At the hybrid DFT (HSE06) level, neutral V_In (next to 1 Ag and 8 Au) in monoclinic In3AgAu6 (P21/m) (periodic cell with 40 atoms) shows a N(E) within ~0.4 eV of EF of 0.278 states/eV per atom.

At the PBEsol+SOC level, Sn_Pt in damiaoite (In2Pt) (sublattice concentration 1/8) shows a N(E) within ~0.4 eV of EF of 0.382 states/eV per atom.

According to hybrid DFT (HSE06), In_Zn in tetragonal ordered BaMg0.75Zn0.25 (P4/mmm) (sublattice concentration 1/4) has a N(E) within ~0.4 eV of EF of 0.787 states/eV per atom.

At the hybrid DFT (HSE06) level, Sr_Ba in orthorhombic Cd2Ba (Imma) (sublattice concentration 1/8) shows a N(E) within ~0.4 eV of EF of 0.665 states/eV per atom.

According to DFT (PBEsol), cubic PtCaRa2O6 (Fm-3m) has a N(E) within ~0.4 eV of EF of 0.635 states/eV per atom.

At the hybrid DFT (HSE06) level, neutral V_La in cubic La4Si3 (I-43d) (periodic cell with 28 atoms) shows a N(E) within ~0.4 eV of EF of 0.530 states/eV per atom.

At the hybrid DFT (HSE06) level, monoclinic ZnAg2Sr2 (C2/m) shows a N(E) within ~0.4 eV of EF of 0.477 states/eV per atom, a polycrystalline shear modulus in the Voigt-Reuss-Hill approximation of 14.59 GPa, a Young's modulus E in the Hill approximation of 38.04 GPa, a polycrystalline Poisson's ratio ν (Hill average) of 0.303, a longitudinal acoustic velocity (polycrystalline average) of 3.100 km s⁻¹ and a vt (polycrystal) of 1.647 km s⁻¹.

At the DFT (r2SCAN) level, neutral H_i in monoclinic Pt7Co5 (Cm) (periodic cell with 36 atoms) shows a N(E) within ~0.4 eV of EF of 0.741 states/eV per atom, a DOS spin polarization near EF of -44.84 %, a total magnetic moment per cell of 37.27 Bohr magnetons and a highest spin magnetic moment among all atomic sites of 2.239 Bohr magnetons.

According to hybrid DFT (HSE06), tetragonal GaMg2Rh3 (P4/mmm) has a N(E) within ~0.4 eV of EF of 0.288 states/eV per atom.

At the DFT (PBEsol) level, rhombohedral La2PTe (R3m) shows a N(E) within ~0.4 eV of EF of 0.503 states/eV per atom.

According to v2-sregTM, Fe5PtPd2Ni2 (P4mm) has a N(E) within ~0.4 eV of EF of 0.752 states/eV per atom, a DOS spin polarization near EF of -58.16 % and a highest spin magnetic moment among all atomic sites of 2.976 Bohr magnetons.

At the DFT (r2SCAN) level, Sn_Nb (site 1 of 4) in trigonal ordered Ta0.5Nb0.5N (P3m1) (dopant: Sn, 8.33%) shows a N(E) within ~0.4 eV of EF of 0.209 states/eV per atom.